{"compound": "silicon", "system": "Fᵢ–N_Si pair, in its lowest form at each charge", "method": "HSE06", "lowest eigenvalue of the elastic dipole tensor in charge state 0 (positive for lattice expansion) [eV]": -16.9, "median of the three elastic dipole tensor eigenvalues for the defect with charge 0 (positive when the crystal tends to expand) [eV]": -15.1, "largest principal value of the elastic dipole tensor in charge state 0 (positive for lattice expansion) [eV]": 14.2}
{"compound": "[Cu(H₃SiO₄)₂(H₂O)₃] in aqueous solution", "system": "square pyramidal, doublet, ligand bound by 2 O, protonated at O ×6; ligand, in any protonation state: silicate", "method": "ωB97M-V/SMD//B3LYP-D4 with 12 explicit outer waters", "net IAO charge on the outer-sphere waters [e]": 0.20}
{"compound": "InGaZnO₄ in the amorphous phase", "system": "O atom (bonded to 1 In and 2 Zn; 2.83 Å from the defect) at an O vacancy holding one H (charge -1; as H on metal; the missing O was bonded to 3 In and 1 Ga; nearest metals Ga at 2.0 Å, Ga at 2.2 Å, In at 2.3 Å, In at 2.3 Å and In at 2.9 Å)", "method": "r2SCAN", "remark": "such values missed their lab check; a learned potential made the glass; metals trap two of the electrons, and in HSE06 such forms are almost never as stable as charge +1; includes a lasting rearrangement of the glass; the sign means little, as η is near 1", "electric quadrupole coupling constant C_Q of the O-17 nucleus [MHz]": -3.93, "electric field gradient asymmetry parameter": 0.96}
{"compound": "WOCl₄ + BH₃ → WH(BH₂O)Cl₄ (addition, gas phase)", "method": "CCSD(T)//ωB97X-D3(BJ)", "remark": "not checked against measurements; its basis overbinds saddles with such heavy atoms, so the barrier is probably too low", "singlet TS enthalpy at 298 K with respect to the isolated reactants (step 1 of 2) [kJ/mol]": 9.4}
{"compound": "gas-phase dissociative electron attachment e⁻ + GeCl2(PMe3) → GeCl(PMe3)⁻ + Cl", "method": "ωB97M-V//ωB97X-D3(BJ)", "remark": "not checked against measurements", "thermochemical threshold at 0 K [eV]": 3.51}
{"compound": "H loss from C₆H₆* to give H* and cyclic CCHCHCHCHCH* on Ru(101̄1)", "method": "optB88-vdW//rev-vdW-DF2", "remark": "the same calculation in rev-vdW-DF2 missed its lab check", "forward activation barrier from the adsorbed reactant [eV]": 0.61, "transition-state energy referenced to the vapor-phase reactant [eV]": -1.78}
{"compound": "one Sb atom on unsupported monolayer 1H-MoS₂ with a 21.8° tilt boundary of pentagon-heptagon pairs, S-S bonded", "system": "where it lands", "method": "r2SCAN+rVV10", "remark": "this method missed its lab check", "absolute out-of-plane displacement from the sheet mid-plane [angstrom]": 3.88}
{"compound": "monoclinic HfO2", "space_group": "P21/c", "system": "interstitial Ti, net spin 0 μB at charge +2 and 1 μB at charge +1", "method": "DD-r2SCAN + one-dimensional multiphonon theory with HSE06 coupling", "remark": "the spin is unsure; a lower electronic state was found; from an extrapolated curve; other routes probably dominate; depends on where the coupling is taken; such values missed their lab check badly, and real capture can be far faster", "direct NMP electron capture cross section, 300 K, charge state +2 [cm²]": 1.1e-20}
{"compound": "α-cristobalite SiO2(101) with 4.9 single silanols per nm²", "system": "reaction O-InMe2* + O → O-InMe(CH2)* + OH (hydrogen abstraction by a radical; following O-H* + InMe3 → O-InMe2* + CH4; the grafted In is bonded to one O and one OH of the surface), 1.63 nm² cell", "method": "HSE06-D3(BJ)//r2SCAN+rVV10", "remark": "not checked against measurements", "overall reaction energy ΔE (isolated reactants → isolated products) [eV]": -0.01, "energy change on going from infinitely separated reactants to surface-bound products, before any desorb [eV]": -0.29, "desorption energy E_des of the gaseous product [eV]": 0.29}
{"compound": "antipolar orthorhombic (Pbca) HfO2 with Y on 6.25% of the cation sites and Nb on 6.25% of the cation sites", "system": "stress-free, one quasi-random Hf28Y2Nb2O64 cell", "method": "HSE06 on r2SCAN+rVV10 geometries", "remark": "not checked against measurements", "highest occupied electronic level measured from that of the polar Pca2_1 structure, with energies lined up at the anions [eV]": -0.12, "ΔEC relative to the polar Pca21 phase (aligned at the anions) [eV]": -0.07}
{"compound": "Mn at the Σ5 (310)[001] symmetric tilt grain boundary in fcc Rh", "system": "1.09 solute atoms per nm²", "method": "r2SCAN", "remark": "this method missed its lab check; the functionals disagree on the sign", "lowest segregation energy E_seg,min with respect to the most stable solute site in bulk Rh (negative if bound) [eV]": -0.15}
{"compound": "a-Si₃N₄ (4.3 NH₂/nm², 4.3 NH/nm²) after the reaction N-H* + MoO₂Br₂ → N-MoO₂Br* + HBr", "system": "reaction MoO2Br* + H2 → MoHOBr(OH)*, 1.16 nm² cell, gas at 10 Pa", "method": "transition-state theory on optB88-vdW//r2SCAN+rVV10", "remark": "not checked against measurements; a lower path may exist; its edge-sharing tetrahedra may be unusually reactive; one patch of a glass that a learned potential made; the precursor's own reaction is doubtful; the product can fall back, so it assumes a further step that takes 1 s; the slab has a lower form; with estimated vibrations", "lg(r_net / s⁻¹) per site, competing pathways excluded, T = 150 °C": -22.2, "lg(r_net / s⁻¹) per site, competing pathways excluded, T = 250 °C": -20.1, "lg(r_net / s⁻¹) per site, competing pathways excluded, T = 350 °C": -18.8, "lg(r_net / s⁻¹) per site, competing pathways excluded, T = 450 °C": -17.9}
{"compound": "gas-phase reaction WO2F → WO2 + F", "method": "r2SCAN+rVV10//PBE0-D3(BJ)", "molar enthalpy of reaction at 298 K [kJ/mol]": 612.8}
{"compound": "Si:B (Fd-3m, [B] = 2.3×10²⁰ cm⁻³, 0.463% of Si sites)", "system": "periodic array of neutral dopants, at the undoped r2SCAN lattice, no spin-orbit coupling", "method": "TASK on r2SCAN geometries", "remark": "the same calculation in HSE06 missed its lab check", "calculated change in the gap between the host-like VBM and CBM on doping [eV]": -0.011}
{"compound": "fluorinated wz-ZnO(101̄0), 11.9 F nm⁻²", "system": "ligand transfer F* + In(CH3)3 → CH3* + InF(CH3)2, which hands CH3 to a top Zn atom (originally bonded to 4 F and 1 O), 1.34 nm² cell", "method": "rev-vdW-DF2//r2SCAN+rVV10", "remark": "not checked against measurements; the surface is metastable, as it has a lower form", "reactant adsorption energy before reaction (negative means binding) [eV]": -0.75, "overall reaction energy, separated reactants to separated products [eV]": 0.17, "E(adsorbed products) − E(separated reactants) [eV]": -1.20, "desorption energy (E_des) of the gas-phase product [eV]": 1.37, "reaction energy from the separated reactants to the separated products, in the surface's lowest form found [eV]": -0.06}
{"compound": "gaseous Ru(EtCp)(CO)2", "system": "name: dicarbonyl(ethylcyclopentadienyl)ruthenium", "method": "binary-encounter-Bethe (BEB) theory on Hartree-Fock orbitals with an ωB97M-V threshold", "remark": "not checked against measurements; Hartree-Fock's electronic state may differ from DFT's", "electron-impact ionization rate constant (Maxwellian EEDF, Te = 2 eV) [m³/s]": 9e-16, "electron-impact ionization rate constant (Maxwellian EEDF, Te = 3 eV) [m³/s]": 5.6e-15, "electron-impact ionization rate constant (Maxwellian EEDF, Te = 5 eV) [m³/s]": 3.2e-14, "electron-impact ionization rate constant (Maxwellian EEDF, Te = 10 eV) [m³/s]": 1.6e-13}
{"compound": "product adduct of the vapor-phase abstraction step WCl₆ + CH₃ → WCl₅ + CH₃Cl", "system": "doublet", "method": "PW6B95-D3(BJ)//ωB97X-D3(BJ)", "remark": "not checked against measurements; strong spin-orbit coupling is left out", "enthalpy relative to the separated reactants at 298 K [kJ/mol]": -162.9}
{"compound": "Si(CH₃)₂(OH)_ads on molybdenum (110)", "method": "rev-vdW-DF2", "closest Si(ads)–Mo(surf) contact [angstrom]": 2.58, "closest C(ads)–Mo(surf) contact [angstrom]": 2.69, "closest O(ads)–Mo(surf) contact [angstrom]": 2.24, "longest intra-adsorbate C-Si bond length [angstrom]": 1.91, "intra-adsorbate Si–O bond length [angstrom]": 1.77}
{"compound": "[Ag(NH₃)(H₂O)₃]+ in water", "system": "roughly tetrahedral, singlet", "method": "B3LYP-D4/C-PCM with no outer waters", "O–H bond length for the most positively charged H [angstrom]": 0.970, "zero-point energy [kJ/mol]": 280.8, "Ag coordination number": 4}
{"compound": "D022 NbPd₃", "system": "(101) top surface, current along [010], single crystal with fully diffuse surfaces", "method": "r2SCAN + a Boltzmann size-effect model", "remark": "not checked against measurements; its bulk resistivity comes from a calculation that missed its lab check", "295 K resistivity of a square nanowire, 5 nm × 5 nm cross-section [micro-ohm cm]": 29.9, "295 K resistivity of a square nanowire, 10 nm × 10 nm cross-section [micro-ohm cm]": 21.0, "295 K resistivity of a square nanowire, 20 nm × 20 nm cross-section [micro-ohm cm]": 16.2}
{"compound": "substitutional I on one Si site 4.4 Å below the Si-terminated (112) surface of tetragonal WSi₂", "method": "rev-vdW-DF2", "I height above the topmost atoms of the clean surface [angstrom]": -4.31, "I displacement from the ideal lattice site [angstrom]": 0.10, "I–W nearest-neighbour distance [angstrom]": 2.61, "I–Si nearest-neighbour distance [angstrom]": 2.75, "atoms-in-molecules (AIM) charge of iodine [e]": -0.30, "largest host-lattice atomic displacement u_max [angstrom]": 0.37}
{"compound": "isolated Mn⁰–Ag⁰ atom pair", "system": "lowest electronic state found, the interaction energy over the bare nuclei's repulsion", "method": "scalar-relativistic r2SCAN", "remark": "not checked against measurements", "Coulomb screening function at an internuclear distance of 0.6 Å": 0.0364, "Coulomb screening function at an internuclear distance of 0.7 Å": 0.0234, "Coulomb screening function at an internuclear distance of 0.8 Å": 0.0156, "Coulomb screening function at an internuclear distance of 0.9 Å": 0.0107, "Coulomb screening function at an internuclear distance of 1 Å": 0.00752, "Coulomb screening function at an internuclear distance of 1.1 Å": 0.00536}
{"compound": "gas-phase dissociative ionization e⁻ + iPr → CMe2⁺ + H + 2 e⁻", "system": "parent molecule: isopropyl radical", "method": "PBE0-D3(BJ)//ωB97X-D3(BJ)", "remark": "not checked against measurements", "thermochemical threshold at 0 K [eV]": 11.81}
{"compound": "amorphous indium zinc oxide with an atomic In:Zn ratio of 5:1", "system": "In atom (bonded to 5 O at 2.09 to 2.26 Å), defect-free, quenched sample 2", "method": "LAK on r2SCAN geometries", "remark": "such values missed their lab check, which had only other elements; a learned potential made the glass", "¹¹⁵In quadrupolar coupling constant C_Q [MHz]": 200}
{"compound": "InAs", "space_group": "P63mc", "system": "I2 stacking fault on (0001), repeated every 50 Å", "method": "TASK on r2SCAN geometries", "remark": "not checked against measurements; a shift away from the gap comes only from the repetition", "calculated bandgap narrowing [eV]": 0.011, "ΔEv relative to the perfect crystal [eV]": -0.004, "conduction band minimum relative to that of the pristine bulk [eV]": -0.015}
{"compound": "zinc-blende SiGe", "system": "Hᵢ–Sn_Ge pair, an ordered alloy, charge -1, C3v symmetry, local vibrational mode: the highest of 4, mainly a stretch of Si-H", "method": "RPBE at r2SCAN's lattice", "remark": "the cell may be too small; rough, as the stretch pulls hard on its neighbours", "vibrational wavenumber in the harmonic approximation using a cell with 64 sites and a single k point [cm^-1]": 1452}
{"compound": "Ga:Hf₀.₅Zr₀.₅O₂ in the antipolar Pbca phase, 6.25 cation% Ga, with compensating V_O on 1.56% of O sites", "system": "clamped to the polar phase's (001) plane at +3% biaxial strain, in its own lowest orientation, one quasi-random Hf15Zr15Ga2O63 cell", "method": "HSE06 on r2SCAN+rVV10 geometries", "remark": "not checked against measurements", "calculated bandgap energy (counting any defect levels) [eV]": 5.21}
{"compound": "amorphous AlN", "system": "reaction Al-N + HCl → Al-Cl + H-N of one molecule with one Al-N bond, at one 1.9 Å bond picked as typical, with the attacked Al bonded to 4 N, and the leaving N to 4 Al at angles of 112°, 116° and 121° to the bond, in the product", "method": "r2SCAN+rVV10", "remark": "a learned potential made the glass; other bonds change too; the molecule falls apart with no barrier; the attacked bond doesn't fully break", "net Bader charge of the aluminum atom under attack [e]": 2.42, "Bader charge of the leaving nitrogen [e]": -2.02, "Bader charge on the Cl atom of the molecule [e]": -0.90, "Bader charge q(H) of the transferred atom [e]": 0.37}
{"compound": "a-SiN:H ([H] = 20 at.%, cell composition Si₄₄N₆₂H₂₆)", "system": "reaction Si-N + H2O → Si-OH + H-N of one molecule with one Si-N bond, at one 1.8 Å bond picked as typical, with the attacked Si bonded to 4 N, and the leaving N to 3 Si at angles of 113° and 140° to the bond", "method": "PBE0-D3(BJ) on r2SCAN+rVV10 geometries", "remark": "the glass is a bond-switching model; the attacked bond doesn't fully break", "calculated Eg(Γ) at the transition state [eV]": 5.98, "calculated supercell band gap at Γ in the product state [eV]": 5.92}
{"compound": "the gas-phase dissociation RuH2(PF3)3 → RuH(PF3)3 + H", "method": "r2SCAN-D4//ωB97X-D3(BJ)", "remark": "not checked against measurements", "bond cleavage energy at 0 K [eV]": 3.02}
{"compound": "cobalt monoboride", "space_group": "Pnma, orthorhombic", "method": "RPBE//rev-vdW-DF2", "remark": "not checked against measurements", "formation energy from the elements [eV atom⁻¹]": -0.37}
{"compound": "amorphous gallium zinc oxide with an atomic Ga:Zn ratio of 5:1", "system": "O atom (of a hydroxyl; neighbours Ga at 1.86 Å (which has 4 O), Zn at 2.15 Å (4 O); H at 0.972 Å; 0.97 Å from the defect) at interstitial H (charge -1; as a hydroxyl; nearest metals Ga at 2.3 Å, Zn at 2.8 Å, Ga at 3.0 Å, Ga at 3.1 Å and Ga at 3.1 Å)", "method": "r2SCAN ΔSCF", "remark": "a learned potential made the glass; metals trap two of the electrons, and in HSE06 such forms are almost never as stable as charge +1; without the cell's charged background, about 0.2 eV higher per unit of positive charge", "XPS chemical shift ΔEb of the O 1s level relative to its mean in the defect-free film [eV]": 0.65}